Simulation summary

1. LaRuIrP2 in No. 119: DFT (PBEsol) lowest zone-centre optic mode frequency (negative when imaginary) 80.99 cm^-1
2. Rh3NiGa2 in No. 10, constrained to the Rh3PtGa2 lattice: SevenNet-l3i5 (machine-learned potential) lowest zone-centre optic mode frequency (negative when imaginary) 64.20 cm^-1
3. PtS2 in No. 227: DFT (PBEsol) lowest zone-centre optic mode frequency (negative when imaginary) 89.05 cm^-1
4. SrCu2Al in No. 166: PET-MAD-S 1.6 (machine-learned potential) lowest zone-centre optic mode frequency (negative when imaginary) 73.58 cm^-1
5. Y2CrN in R-3m, +1.5% biaxial strain in the (0001) plane: r2SCAN meta-GGA lowest zone-centre optic mode frequency (negative when imaginary) 75.29 cm^-1
6. V2Sn in No. 139, (100) in-plane biaxial strain of -2%: HSE06 hybrid DFT lowest zone-centre optic mode frequency (negative when imaginary) 186.7 cm^-1
7. hexagonal diamond Si in No. 194, (0001) in-plane biaxial strain of -1.5%: EDIP (force field) lowest zone-centre optic mode frequency (negative when imaginary) 188.7 cm^-1
8. Hf3TiC2Si2 in P3m1: DFT (PBEsol) lowest zone-centre optic mode frequency (negative when imaginary) 71.32 cm^-1, phonon resistivity ρ_ph perpendicular to c at room temperature 19.47 uOhm cm, e-ph resistivity at room temperature (I ∥ c) 24.87 uOhm cm, λ_ep 0.417, electronic mean free path ℓ at room temperature 7.472 nm
9. TiGe in No. 198: HSE06 hybrid DFT lowest zone-centre optic mode frequency (negative when imaginary) 21.70 cm^-1
10. ordered Hg0.75Zn0.25Te in No. 6, -2.4% axial strain in the [100] direction: DFT (PBEsol) lowest zone-centre optic mode frequency (negative when imaginary) 14.11 cm^-1
11. TiNb2Mo3 in Cmm2, +1.2% biaxial strain in the (100) plane: r2SCAN meta-GGA lowest zone-centre optic mode frequency (negative when imaginary) 64.65 cm^-1
12. FrK2F3 in No. 164, -1.2% axial strain in the [0001] direction: HSE06 hybrid DFT lowest zone-centre optic mode frequency (negative when imaginary) 49.65 cm^-1
13. ordered HgS0.8Se0.2 in No. 160: Stillinger-Weber (force field) lowest zone-centre optic mode frequency (negative when imaginary) 29.59 cm^-1
14. KHBr2 in No. 166, -3.6% axial strain in the [1-100] direction: PET-OMat-S (machine-learned potential) lowest zone-centre optic mode frequency (negative when imaginary) 50.59 cm^-1
15. Sn2GeSiO8 in C2/m: r2SCAN meta-GGA lowest zone-centre optic mode frequency (negative when imaginary) 129.3 cm^-1, average lattice thermal conductivity at room temperature 25.60 W m⁻¹ K⁻¹, κ_l,avg (300 K, no isotope scattering) 26.45 W m⁻¹ K⁻¹
16. TiVNi6 in Cmmm: r2SCAN meta-GGA lowest zone-centre optic mode frequency (negative when imaginary) 136.3 cm^-1